When orthorhombic ordered In₀.₂₅Ga₀.₇₅Sb (Pmm2) is calculated with PBEsol, the cell volume per atom is 30.0 Å^3/atom.
We ran PET-OMat-S (machine-learned potential) on monoclinic ZnMnSr₂O₂Se₂ (Cm) and found that its θD from elastic constants is 280.1 K.